DFT results

TlNbOBr4 [C2] / r2SCAN+rVV10 / mean on site force constant (Tl) 25 N/m / mean on site force constant (Nb) 354 N/m / mean on site force constant (O) 236 N/m / mean on site force constant (Br) 72 N/m
Ca1 Mg1 O4 Sn1 [Imma] / r²SCAN / mean on site force constant (Ca) 181 N/m / mean on site force constant (Mg) 142 N/m / mean on site force constant (Sn) 422 N/m / mean on site force constant (O) 192 N/m
La4 N2 S3 [C2/m] / r2SCAN+rVV10 / mean on site force constant (La) 163 N/m / mean on site force constant (N) 147 N/m / mean on site force constant (S) 82 N/m
C₁₂H₈MnN₂O₄ [C2/c] / r2SCAN+rVV10 / mean on site force constant (N) 615 N/m / mean on site force constant (H) 234 N/m / mean on site force constant (Mn) 120 N/m / mean on site force constant (C) 811 N/m / mean on site force constant (O) 408 N/m